Calculated properties

Q: What does RPBE on rescaled r2SCAN geometries give for O trapped at a vacancy of Si in VSi2 [P6222] (O next to 1 Si and 2 V, including the vacancy's formation, O taken from O2 gas, removed Si referred to the pure element) (remark: not checked against measurements)?
A: The dissolution energy neglecting zero-point vibrations is 0.80 eV and the heat of solution with the ZPE correction calculated in r2SCAN is 0.84 eV.

Q: What does PBEsol on r2SCAN geometries give for an extra Ir atom in amorphous La2Si2O7 (charge +2, Fermi level at mid-gap, mean over cells' lowest sites) (remark: not checked against measurements; a learned potential made the glass)?
A: The formation energy in the Ir-rich limit (bulk Ir reference) is 3.64 eV and the insertion energy relative to an isolated Ir atom is -4.74 eV.

Q: What does RPBE on r2SCAN geometries give for Fe on Mo's site in Mo3Si [Pm-3n] (rich limits set by the pure elements or spontaneous vacancies, ignoring other compounds) (remark: not checked against measurements)?
A: The Fe impurity formation energy in the Mo-rich limit, referenced to bulk Fe is 0.84 eV and the Fe impurity formation energy in the Si-rich limit, referenced to bulk Fe is 0.44 eV.

Q: What does RPBE on r2SCAN geometries give for the Al_{Ru} defect in RuSi [Pm-3m] (remark: not checked against measurements; may not be converged with the cell's size)?
A: The solution energy of Al relative to bulk Al and bulk Ru is 2.85 eV.

Q: What does r2SCAN+rVV10 on r2SCAN geometries give for an additional molybdenum atom in the amorphous Zr2Al2O7 matrix (q = +6, E_F = E_g/2 above the VBM, average of the lowest-energy sites of all cells) (remark: not checked against measurements; a learned potential made the glass)?
A: The formation energy in the Mo-rich limit (bulk Mo reference) is 3.25 eV and the insertion energy relative to an isolated Mo atom is -2.74 eV.

Task: estimate the PBEsol on r2SCAN geometries result for the Au_{C} defect in Ti2CN [I4_1/amd] (alloy with an ordered atomic arrangement) (remark: not checked against measurements).
Answer: solution energy of Au relative to bulk Au and diamond 5.72 eV

Task: estimate the r2SCAN+rVV10 on rescaled r2SCAN geometries result for the Br_{i} defect in RhSi [Pnma] (lowest-energy site, Br referenced to HBr with H2 as by-product) (remark: not checked against measurements; the lowest interstitial has a host atom off its site, which may take a high barrier to reach; the small cell strains the interstitial, raising its energy).
Answer: dissolution energy neglecting zero-point vibrations 6.01 eV and heat of solution with the ZPE correction calculated in r2SCAN 6.02 eV

Task: estimate the HSE06 on r2SCAN geometries result for a single Ag impurity atom in a borosilicate glass of composition four B to 15 Si (q = +1, E_F = E_g/2 above the VBM, average of the lowest-energy sites of all cells) (remark: not checked against measurements; the glass is a bond-switching model).
Answer: insertion energy relative to an isolated Ag atom -0.91 eV

Q: What does DD-PBE0 on r2SCAN geometries give for an additional iridium atom in the amorphous CaMgSi2O6 matrix (q = +3, E_F = E_g/2 above the VBM, average of the lowest-energy sites of all cells) (remark: not checked against measurements; a learned potential made the glass)?
A: The insertion energy relative to an isolated Ir atom is -2.91 eV.

Q: What does RPBE on r2SCAN geometries give for the Nb_{i} defect in W2C [P-31m] (remark: not checked against measurements; it pushes an atom of W off its site)?
A: The Nb defect formation energy (reference: elemental bulk Nb) is 5.33 eV.

Task: estimate the RPBE on r2SCAN geometries result for the Mg_{i} defect in TaC [Fm-3m] (remark: not checked against measurements).
Answer: Mg defect formation energy (reference: elemental bulk Mg) 9.73 eV

Q: What does r2SCAN give for the K_{Ta} defect in Ta4N3 [I4/mmm] (defect rock-salt structure with ordered vacancies, lowest of the crystallographically distinct sites) (remark: not checked against measurements; the ideal crystal is unstable in this method)?
A: The solution energy of K relative to bulk K and bulk Ta is 3.44 eV.

Task: estimate the r2SCAN+rVV10 on rescaled r2SCAN geometries result for the Cl_{i} defect in CoSi [P2_13] (stablest site, Cl surrounded by 2 Co and 2 Si atoms, host Si shifted off lattice sites, Cl reservoir: Cl2 gas) (remark: not checked against measurements; the small cell strains the interstitial, raising its energy).
Answer: dissolution energy neglecting zero-point vibrations 8.79 eV and heat of solution with the ZPE correction calculated in r2SCAN 8.85 eV

Q: What does RPBE on r2SCAN geometries give for Hf on Ta's site in Ta4N5 [I4/m] (remark: not checked against measurements)?
A: The solution energy of Hf relative to bulk Hf and bulk Ta is -1.25 eV.

Task: estimate the DD-PBE0 on r2SCAN geometries result for one additional Sb atom in an sp²-bonded amorphous BN network (q = +3, E_F = E_g/2 above the VBM, average of the lowest-energy sites of all cells) (remark: not checked against measurements; the glass is a bond-switching model; the glass settled further in some cells).
Answer: insertion energy relative to an isolated Sb atom 1.41 eV

Task: estimate the r2SCAN on rescaled RPBE geometries result for F trapped at a vacancy in Co [P6_3/mmc] (FM, F coordinated by 9 Co, including the vacancy formation energy, relative to F2 gas) (remark: not checked against measurements; this functional tends to overestimate metals' moments).
Answer: dissolution energy neglecting zero-point vibrations 0.03 eV and E_sol incl. RPBE ZPE 0.03 eV

Task: estimate the optB86b-vdW on r2SCAN geometries result for Y on Nb's site in NbB2 [P6/mmm] (remark: not checked against measurements).
Answer: solution energy of Y relative to bulk Y and bulk Nb 0.07 eV

Task: estimate the rev-vdW-DF2 on r2SCAN+rVV10 geometries result for one He atom in non-crystalline TiSi2O6 (energetically preferred site in one glass model, centered 3.2 Å from the nearest atom of the unperturbed network, closest approach He–O at 3.20 Å) (remark: not checked against measurements; a learned potential made the glass).
Answer: energy of solution from the gas phase (negative if energetically favourable) -0.06 eV

Q: What does optB86b-vdW on r2SCAN geometries give for the W_{Zr} defect in ZrSi2 [Cmcm] (Δμ_i ≤ 0 and vacancy E_f ≥ 0 as the only bounds on the rich limits, no limits from other compounds) (remark: not checked against measurements)?
A: The W impurity formation energy in the Zr-rich limit, referenced to bulk W is 2.80 eV and the W impurity formation energy in the Si-rich limit, referenced to bulk W is 0.79 eV.

Task: estimate the DD-PBE0 on r2SCAN geometries result for an extra La atom in amorphous Si4O5N2 (charge +1, Fermi level at mid-gap, mean over cells' lowest sites) (remark: not checked against measurements; a learned potential made the glass).
Answer: insertion energy relative to an isolated La atom -6.78 eV

Task: estimate the RPBE on r2SCAN geometries result for the Au_{Zr} defect in ZrB2 [P6/mmm] (Δμ_i ≤ 0 and vacancy E_f ≥ 0 as the only bounds on the rich limits, no limits from other compounds) (remark: not checked against measurements; may not be converged with the cell's size).
Answer: Au impurity formation energy in the Zr-rich limit, referenced to bulk Au 6.37 eV and Au impurity formation energy in the B-rich limit, referenced to bulk Au 3.38 eV

Task: estimate the optB86b-vdW on r2SCAN geometries result for the La_{Al} defect in Mo3Al [Pm-3n] (Δμ_i ≤ 0 and vacancy E_f ≥ 0 as the only bounds on the rich limits, no limits from other compounds) (remark: not checked against measurements).
Answer: La impurity formation energy in the Mo-rich limit, referenced to bulk La 4.23 eV and La impurity formation energy in the Al-rich limit, referenced to bulk La 5.14 eV

Q: What does r2SCAN give for the Be_{Si} defect in CoSi2 [Fm-3m] (Δμ_i ≤ 0 and vacancy E_f ≥ 0 as the only bounds on the rich limits, no limits from other compounds) (remark: not checked against measurements)?
A: The Be impurity formation energy in the Co-rich limit, referenced to bulk Be is 0.54 eV and the Be impurity formation energy in the Si-rich limit, referenced to bulk Be is 1.16 eV.

Q: What does optB86b-vdW on r2SCAN geometries give for the Ca_{Mo} defect in Mo [Im-3m] (remark: not checked against measurements)?
A: The Ca defect formation energy (reference: elemental bulk Ca) is 2.38 eV.

Q: What does PBEsol on r2SCAN geometries give for the Si_{Al} defect in Al [Fm-3m] (remark: not checked against measurements)?
A: The Si defect formation energy (reference: elemental bulk Si) is 0.35 eV.

Task: estimate the r2SCAN result for the Al_{Si} defect in NiSi2 [Fm-3m] (remark: not checked against measurements).
Answer: solution energy of Al relative to bulk Al and bulk Si -0.93 eV

Q: What does optB86b-vdW on r2SCAN geometries give for the Ta_{W} defect in WN [Pm-3m] (remark: not checked against measurements)?
A: The solution energy of Ta relative to bulk Ta and bulk W is -0.98 eV.

Task: estimate the PBE0-D3(BJ) on r2SCAN+rVV10 geometries result for one N2 molecule in non-crystalline CaMgSi2O6 (energetically preferred site in one glass model, centered 2.71 Å from the nearest atom of the unperturbed network, closest approach N–Mg at 2.64 Å) (remark: not checked against measurements; a learned potential made the glass).
Answer: energy of solution from the gas phase (negative if energetically favourable) -0.33 eV

Task: estimate the optB86b-vdW on r2SCAN geometries result for the Bi_{Si} defect in WSi2 [I4/mmm] (Δμ_i ≤ 0 and vacancy E_f ≥ 0 as the only bounds on the rich limits, no limits from other compounds) (remark: not checked against measurements; may not be converged with the cell's size).
Answer: Bi impurity formation energy in the W-rich limit, referenced to bulk Bi 3.88 eV and Bi impurity formation energy in the Si-rich limit, referenced to bulk Bi 4.34 eV

Q: What does RPBE on r2SCAN geometries give for the Ru_{N} defect in TaN [P-62m] (remark: not checked against measurements; may not be converged with the cell's size)?
A: The dissolution energy of Ru with bulk Ru and N2 as reference states is 6.92 eV.

Task: estimate the r2SCAN+rVV10 result for one Ar atom in non-crystalline As2Se3 (energetically preferred site in one glass model, centered 2.69 Å from the nearest atom of the unperturbed network, closest approach Ar–Se at 3.35 Å) (remark: not checked against measurements; a learned potential made the glass).
Answer: energy of solution from the gas phase (negative if energetically favourable) 0.02 eV and ZPE correction to E_sol 0.02 eV

Task: estimate the PBEsol on rescaled r2SCAN geometries result for N trapped at a vacancy of C in Mo2C [Pbcn] (N coordination: 6 Mo, incl. E_f(V_C) vs. elemental C, N source: N2 gas) (remark: not checked against measurements).
Answer: dissolution energy neglecting zero-point vibrations -0.65 eV and heat of solution with the ZPE correction calculated in r2SCAN -0.63 eV